1. Ta3RhFe2Al3 (P-62m), on the lattice of Hf3RhFe2Al3: optPBE-vdW net magnetic moment μ 0.12 μB/atom
2. Ca2Mg2AgAu3Zn2 (C2): r2SCAN D_calc 7.614 g/cm^3, mean nearest-neighbour distance 2.705 angstrom, lattice parameter along the a axis 5.778 angstrom, lattice parameter b 12.52 angstrom, lattice parameter c 5.794 angstrom, conventional unit-cell parameter β 94.06 degrees
3. TiMo5NiPt (Pmm2): r2SCAN D_calc 10.82 g/cm^3, mean nearest-neighbour distance 2.494 angstrom, lattice parameter along the a axis 4.923 angstrom, lattice parameter b 4.942 angstrom, lattice parameter c 4.930 angstrom, average of the 14 shortest interatomic distances from the Mo site 2.867 angstrom
4. In2Al2NAs3 (P-4m2): r2SCAN formation enthalpy -0.34 eV atom⁻¹
5. NaGaSTe (Ima2), at 4.5 GPa: LAK hole effective mass (harmonic mean over directions) 0.840 m_0
6. TiNi3 (P2_1/m): OFR2 electronic DOS in a window of about ±0.4 eV centered on the Fermi energy 0.903 states/eV per atom
7. Ga6AlPSb6 (Imm2): PET-OMAD-S (machine-learned potential) Debye temperature from elastic constants 252.6 K
8. Mn3Ni2IrSi6 (C2/m): LDA electronic DOS in a window of about ±0.4 eV centered on the Fermi energy 0.486 states/eV per atom